[r²SCAN+rVV10 with HSE06 band edges] clausthalite (PbSe), boron dopant on a lead site (B_Pb) (remark: this method missed its lab check): highest thermodynamically stable charge state = 1 e, lower limit of the stable charge states = 0.00 e
[r²SCAN with semicore states] amorphous InGaZnO_x (In/Ga/Zn molar ratio 2/1/2), O atom (bonded to 2 In and 1 Zn at 1.90 to 2.08 Å), defect-free, quenched sample 5 (remark: such values missed their lab check; a learned potential made the glass): C_Q(¹⁷O) = 4.34 MHz
[LAK on r²SCAN geometries] amorphous In-Zn oxide (In:Zn = 1:2), O atom (bonded to 2 In and 2 Zn; 3.39 Å from the defect) at an O vacancy (charge 0; the missing O was bonded to 2 In and 2 Zn; nearest metals Zn at 1.7 Å, In at 2.1 Å, In at 2.1 Å, Zn at 2.7 Å and Zn at 3.3 Å) (remark: such values missed their lab check; a learned potential made the glass; it may ionize in a larger cell): C_Q(¹⁷O) = 2.21 MHz
[r²SCAN on HSE06 geometries] diamond cubic Si (Fd3̄m), defect pair of a substitutional indium impurity and an interstitial cobalt atom (In_Si–Coᵢ), charge 0, spin 1, about C3v symmetry, nucleus: Co with 9 Si at 2.46 to 2.80 Å and 1 In at 2.57 Å, part of the defect and with the most spin: net spin within the atom's Voronoi cell = 1.631 electrons
[RPBE] Zr on the Cu site at the (112)[11̄0] symmetric tilt grain boundary in θ-CuAl₂, one solute atom per 0.83 nm² (remark: not checked against measurements; may depend strongly on the coverage; the fracture surfaces are metastable): ΔW_sep per solute atom (Rice-Wang), solute at the most stable site of either fracture surface, negative for embrittlement = -0.08 eV
[DLPNO-CCSD(T)/CBS//B3LYP-D4 plus ωB97M-V/SMD solvation] Si(SiH₃)F₂-H + H₂O₂ + HCl reaction in water oxidizing the Si-H bond (silicon cluster model), 3 further explicit waters, etchant at 1 mol/L, its parts already together, multistep oxidation (remark: this method missed its lab check): free energy of the pre-reaction complex with respect to the isolated reactants at 25 °C = 25.4 kJ/mol, ΔG(INT) vs. separated reactants (adduct, 25 °C) = 61.6 kJ/mol, Gibbs energy of the second transition state relative to the separated reactants (Si-O forms, H-O forms, Si-H breaks, O-O breaks and H transfer, 25 °C) = 100.8 kJ/mol, relative free energy of the product complex (PC) at 25 °C, with the sum of the isolated reactants set to zero = -462.0 kJ/mol
[RPBE on rescaled r²SCAN geometries] Al₃Ni₂ (P3̄m1), free-standing [101̄0] nanowire (d = 0.47 nm), 9 atoms per repeat, as Al5Ni4 (remark: this method missed its lab check on elements' work functions; partly reconstructed from the ideal cut): work function Φ = 4.09 eV
[HSE06 ΔSCF] a-HfO₂/a-InGaZn₄O₇ stack, In atom (bonded to 5 O at 2.01 to 2.19 Å; 2.0 Å from the defect's centre; 1.9 Å into the amorphous InGaZn4O7 from the interface) at an O vacancy with added 2 H (charge +4; 1.0 Å into the amorphous InGaZn4O7 from the interface) in a stack (remark: atoms' shifts narrowly missed their lab check; one small model of the interface; includes a wider rearrangement of the stack; the passivant doesn't stay bonded at the defect): In 3d binding energy shift with respect to the same atom without the defect = 1.23 eV
[DFT (r2SCAN)] IrSi (Pnma), manganese impurity atoms dissolved, rich limits set by the pure elements or spontaneous vacancies, ignoring other compounds (remark: not checked against measurements): Q_int (equilibrium, Ir-rich, from the most stable site) = 2.55 eV, Q_int (equilibrium, Si-rich, from the most stable site) = 3.96 eV
[PBEsol on HSE06 geometries] wurtzite AlN (P63mc), Zn on Al's site, charge +1, spin 1, about Cs symmetry, nucleus: N with 3 Al at 1.86 to 1.91 Å and 1 Zn at 1.92 Å, 3.27 Å from the atom with the most spin, mean of 2 alike: ¹⁴N Fermi contact hyperfine constant = 1.39 MHz, dipolar hyperfine coupling T of ¹⁴N (A∥ = A_iso + 2T) = 2.75 MHz, ¹⁴N NQCC = 1.30 MHz, net spin within the atom's Voronoi cell = 0.160 electrons
[hybrid DFT (HSE06)] C-type Y₂O₃, defect pair of a fluorine dopant on an oxygen site and a nitrogen dopant on an oxygen site (F_O–N_O), charge +1, spin 1/2, about C1 symmetry, nucleus: Y with 5 O at 2.21 to 2.32 Å and 1 N at 2.48 Å, 2.48 Å from the atom with the most spin (remark: the isotropic part lacks core polarization): smallest-magnitude principal value of the ⁸⁹Y hyperfine tensor = -13.4 MHz, intermediate-magnitude principal component of A(⁸⁹Y) = -13.5 MHz, ⁸⁹Y principal hyperfine coupling constant (largest in magnitude) = -33.6 MHz
[HSE06 on r²SCAN geometries] GaSb (F4̄3m), Ga recoil, bonded to 4 Sb, 144-atom cell at 0 K, kicked about 3° off [100], 53° from pointing at a bonded neighbour, on a line that passes 2.0 Å from the Sb atom 4.7 Å ahead, one trajectory after a recoil of 13.1 eV (remark: not checked against measurements): maximum potential energy along the trajectory relative to the perfect crystal = 11.84 eV
[DFT (r2SCAN)] amorphous ternary oxide containing indium and gallium in a mole ratio of 3 to 1, O atom (bonded to 2 In and 1 Ga; 3.35 Å from the defect) at an O vacancy (charge 0; the missing O was bonded to 3 In and 1 Ga; nearest metals In at 1.7 Å, In at 2.0 Å, Ga at 2.4 Å, In at 2.7 Å and In at 3.6 Å) (remark: such values missed their lab check; a learned potential made the glass): C_Q(¹⁷O) = 4.62 MHz, EFG asymmetry parameter η = 0.49
[BEEF-vdW on rev-vdW-DF2 geometries] unmodified platinum (111), ordered monolayer of the phosphonic acid C11H23O3P (R-PO(OH)2 → RPO3H* + ½ H2, R = undec-10-enyl), 3.75 molecules per nm², 1 per cell (remark: this kind of calculation missed its lab check; such changes were mostly too negative): coating-induced work function change = -1.43 eV
[r²SCAN with semicore states] amorphous ternary oxide containing indium and gallium in a mole ratio of 1 to 1, Ga atom (bonded to 4 O at 1.85 to 1.90 Å), defect-free, quenched sample 6 (remark: such values missed their lab check; a learned potential made the glass): C_Q (e²qQ/h) of ⁷¹Ga = -15.7 MHz
[hybrid DFT (HSE06)] 4H-SiC (P63mc), Mg on Si's site next to Si on C's site, in its lowest form at each charge (remark: not checked against measurements): formation energy change ΔE_form of the defect in charge state 0 for a -1.5% hydrostatic change in cell volume = 388 meV, formation energy change ΔE_form of the defect in charge state 0 for a +1.5% hydrostatic change in cell volume = -386 meV, ΔE_form (+2% biaxial strain, (001) plane, q = 0) = -1410 meV, strain-induced shift in formation energy for the lowest-energy defect orientation, uniaxial stress along [100], -1% strain, q = 0 = 282 meV, strain-induced shift in formation energy for the lowest-energy defect orientation, uniaxial stress along [100], +1% strain, q = 0 = -287 meV
[PBE0-D3(BJ)/SMD//B3LYP-D4 with no outer waters and a literature proton hydration energy] equilibrium [Ni(C₁₀H₁₃N₂O₈)]⁻(aq) + H₂O ⇌ [Ni(C₁₀H₁₂N₂O₈)(H₂O)]²⁻(aq) + H⁺(aq), ligand, in any protonation state: ethylenediaminetetraacetate (remark: the same calculation in ωB97M-V/SMD missed its lab check; the method's mean absolute error on like measurements is 4.1 log units; a species may have a lower form): −log₁₀ Ka (T = 25 °C) = 5.6
[HSE06 on r²SCAN geometries] Ti-doped α-Ga₂O₃ (R-3c) with 6.25% of the Ga sites substituted (2.6×10²¹ cm⁻³), periodic array of neutral dopants, at the undoped r2SCAN lattice, site symmetry 1, no spin-orbit coupling (remark: not checked against measurements; another form is close in energy, and other methods may prefer it; one dopant per cell can't show mixed charge states): no. of free carriers per dopant (host conduction or valence band) = 0.00
[r²SCAN+rVV10] bare amorphous InGaZnO4, etch step COF2(g) → COF (on 1 Ga and 1 O) + F (on 2 Zn), with the surface's O-Ga and In-O formed (COF2 breaking its C-F bond), 1.16 nm² cell (remark: one patch of a glass that a learned potential made; the adsorbed state is a chemically bound adduct; the path starts from an adduct): zero-point energy correction to the adsorption energy prior to reaction = 0.08 eV
[harmonic transition-state theory on optB88-vdW//rev-vdW-DF2] the reaction H2* → 2 H* on Rh(211) precovered with 2.2 hfac per nm², 1.78 nm² cell, hfac: hexafluoroacetylacetonate (remark: the same calculation in rev-vdW-DF2 missed its lab check on clean surfaces' barriers; the layer rearranges into a lower form than its reference; the search may have missed a lower arrangement of the layer): 300 °C reverse rate constant per site at unit coverages, log10(k/s⁻¹) = 8.0
[r²SCAN on r²SCAN+rVV10 geometries] (1̄11)-oriented monoclinic HfO₂ after surface hydroxylation (2.3 × 10¹⁴ terminal and 2.3 × 10¹⁴ bridging OH groups/cm²), C atom (in C4H12N2Sb; bonded to 3 H and N; 1.1 Å above the adsorbate-free surface's top heavy atom; one of 3 alike) of the adsorbed product of the step O-H* + Sb(NMe2)3 → O-Sb(NMe2)2* + HNMe2, coverage 0.76 per nm² (remark: the product may have lower forms; less sure, as electrons probably drifted into a level that the hole pulls down): Bader charge of C with the core hole (hole charge included) = -0.82 e, adsorbate's uptake of Bader electrons in response to core ionisation (overstates the charge transfer) = 0.15
[RPBE//rev-vdW-DF2] Al(dmap)I2 adsorbed on Al-terminated NiAl(100), dmap: 1-dimethylamino-2-propoxide (remark: the same calculation in rev-vdW-DF2 missed its lab check on binding energies; some starts fell apart, so it may be short-lived): free energy of adsorption with harmonic vibrational contributions at 200 °C and 10 Pa = 0.29 eV, free energy of adsorption with harmonic vibrational contributions at 300 °C and 10 Pa = 0.59 eV, free energy of adsorption with harmonic vibrational contributions at 400 °C and 10 Pa = 0.89 eV
[r²SCAN+rVV10] bare β-Ga2O3(010), etch step Cl2(g) → Cl (on 1 O) + Cl (on 2 Ga), with the surface's O-Ga formed (Cl2 breaking its Cl-Cl bond), 1.37 nm² cell (remark: not checked against measurements; the surface is metastable, as it has a lower form): adsorption energy ΔE_ads of the unreacted species (more negative = more strongly bound) = -0.90 eV, product energy relative to the separated reactants = -1.73 eV
[RPBE ΔSCF on r²SCAN+rVV10 geometries] bare TiN (100) substrate, F atom (in F5W; bonded to W, and to Ti of the surface; one of 4 alike) of the adsorbed product of the step WF6 → WF5* + F*, coverage 0.86 per nm² (remark: its lab check passed, but had no case like this; the program warned about the relaxation's electronic state; the product may have lower forms): F 1s BE (vs. EF, one-point calibration to experiment) = 685.04 eV
[G0W0@ωB97X-D3(BJ)//ωB97X-D3(BJ)] gaseous IrCl(OH), name: chloro(hydroxo)iridium (remark: not checked against measurements): BE of occupied level 1 (levels counted from the highest, degeneracies grouped) = 9.5 eV, BE of occupied level 2 (levels counted from the highest, degeneracies grouped) = 10.1 eV, BE of occupied level 3 (levels counted from the highest, degeneracies grouped) = 10.3 eV, BE of occupied level 4 (levels counted from the highest, degeneracies grouped) = 10.4 eV, BE of occupied level 5 (levels counted from the highest, degeneracies grouped) = 10.7 eV, BE of occupied level 6 (levels counted from the highest, degeneracies grouped) = 11.7 eV
[RPBE] CoSi₂ (Fm3̄m), fluorite-type structure, in shear on (111) along [1-10], other stresses relaxed (remark: past the first instability in r2SCAN): Cauchy shear stress at 14% shear strain = 6.09 GPa, Cauchy shear stress at 17.5% shear strain = 7.46 GPa, Cauchy shear stress at 21% shear strain = 9.30 GPa, Cauchy shear stress at 24.5% shear strain = 11.4 GPa, Cauchy shear stress at 28% shear strain = 13.6 GPa, Cauchy shear stress at 31.5% shear strain = 15.7 GPa
[HSE06 on r²SCAN+rVV10 geometries] polar orthorhombic (Pca21) ZrO2 with Ge on 3.12% of the cation sites and Ce on 3.12% of the cation sites, stress-free, one quasi-random Zr30GeCeO64 cell (remark: not checked against measurements): calculated band gap Eg (counting any defect levels) = 3.99 eV
[r²SCAN+rVV10] pristine (010) facet of Pnma NiSi (smallest lattice constant b), surface Si atom (bonded to 3 Ni, and to N of the adsorbate; 0.3 Å above the adsorbate-free surface's top heavy atom) beside intact adsorbed Ta(NtBu)(NEt2)3, coverage 0.44 per nm² (remark: the thin slab distorts; the surface is metastable, as it has a lower form): shortest Si–Ni bond length = 2.37 Å, largest bonded Si–Ni distance = 2.45 Å, Si(surface)-N(adsorbate) bond distance = 1.93 Å
[PBEsol ΔSCF on HSE06 geometries] a-Al₂O₃/a-InGaZnO₄ stack, Ga atom (bonded to 4 O at 1.80 to 1.94 Å; bonded to the added O; 5.4 Å into the amorphous InGaZnO4 from the interface) at interstitial O (charge 0; 5.3 Å into the amorphous InGaZnO4 from the interface) in a stack (remark: atoms' shifts narrowly missed their lab check; one small model of the interface; includes a wider rearrangement of the stack): Ga 2p binding energy shift with respect to the same atom without the defect = 0.11 eV, ΔEB^initial(Ga 2p) vs. the same atom without the defect = 0.12 eV, final-state contribution to the Ga 2p core-level shift relative to the same atom without the defect = -0.01 eV
[PBE0-D3(BJ)//ωB97X-D3(BJ)] the gas-phase oxidative addition RhH(PF3)3 + HI → RhH2I(PF3)3 (remark: the same calculation in ωB97M-V missed its lab check on transition metals' reaction enthalpies): enthalpy change from reactants to products at 298 K = -113.8 kJ/mol
[r²SCAN+rVV10] low-cristobalite SiO₂(101) (single-silanol coverage: 4.9 nm⁻²), loss peak (mostly the bend of OH bonded to Si) in the infrared difference spectrum (after less before, reacting groups only, field normal to the surface, 20 cm-1 line width) of the step Zn-O-H* + HfCl4 → Zn-O-HfCl3* + HCl (earlier: ZnMe2 binds at O-H and loses Me as CH4, then H2O replaces the grafted group's Me with OH, releasing CH4), 1.6 nm² cell (remark: such values missed their lab check in r2SCAN+rVV10; the product may have lower forms): ν̃_harm = 1152 cm^-1
[ωB97M-V//ωB97X-D3(BJ)] gaseous LaH(tBu)2, name: bis(tert-butyl)hydridolanthanum: proportion of La 6s character in the extra electron's orbital at the rearranged anion geometry = 37 %, proportion of La 5d character in the extra electron's orbital at the rearranged anion geometry = 30 %, fraction of the rearranged anion's excess-electron orbital lying outside the occupied free-atom shells = 26 %, RMS orbital radius r_rms of the additional electron in the rearranged negative ion = 3.0 Å